Calculated properties

formula, space group, functional, remark, computed band-gap energy [eV], lab value
perovskite yttrium orthoscandate, -, r2SCAN, -, 5.0, YScO3 (amorphous): band gap 6.0 eV (film)
Y2TiSnO7 (yttrium titanium tin oxide), "Imma, no. 74", DD-r2SCANH with spin-orbit coupling, -, 5.4, -
InSb3F18, "P-3c1, no. 165", HSE06, -, 6.2, -
RbNdO2 (rubidium neodymium oxide), "R-3m, no. 166", HSE06, 4f levels left out, 4.8, -
Cu2Sn, P63/mmc, r2SCAN, -, 0.0, -
BeLi2GeO4, "I-4, no. 82", HSE06, -, 6.5, -
Nb15Ba24TeO64, "R3m, no. 160", HSE06, -, 2.1, -
Bi3Se4, R-3m, r2SCAN+D4, -, 0.0, -
La8BiSc7O24 (lanthanum bismuth scandium oxide), "P-1, no. 2", HSE06, -, 4.1, -
SiO2, Cm, HSE06, -, 7.4, SiO2 (amorphous): band gap 8.9 eV (approximate)
Hg7In32CrSe24 (mercury indium chromium selenide), "P1, no. 1", r2SCAN+rVV10, -, 0.0, -
Hg3ZnS4 (mercury zinc sulfide), "I-42m, no. 121", HSE06, -, 1.0, -
KHoO2 (potassium holmium oxide), "R-3m, no. 166", an optimally tuned hybrid, 4f levels left out, 6.7, -
intermetallic Ti6PtAu, "Pm-3, no. 200", r2SCAN, -, 0.0, -
Ca5UN5 (calcium uranium nitride), "C2/m, no. 12", HSE06, -, 1.0, -
rock-salt BaO, Fm-3m, an optimally tuned hybrid with spin-orbit coupling, -, 3.9, band gap 4.0 eV (rocksalt)